Simulation summary

[r2SCAN + T-matrix and Boltzmann transport] beta-Si3N4 in P63/m, interstitial O, neutral, 1e20 defects/cm³, averaged over directions (remark: this method missed its lab check; this method makes the pure crystal's conductivity far too high): defect contribution to the thermal resistivity at 300 K = 2.5 m K/kW